LAK gives orthorhombic Ba₂CdGeO₅ in Pmm2 (external pressure of 3 GPa) a N(E) within ~0.2 eV of EF of 0.148 states/eV per atom.
DFT-PBEsol predicts that trigonal Ge₇Pb in P3m1 has a N(E) within ~0.2 eV of EF of 0.128 states/eV per atom.
WC predicts that L12 Ni₃Si (external pressure of 5 GPa) (remark: doubtful) has a N(E) within ~0.2 eV of EF of 0.442 states/eV per atom.
DFT (LDA) gives tetragonal Ga₄Sr in I4/mmm a N(E) within ~0.2 eV of EF of 0.204 states/eV per atom.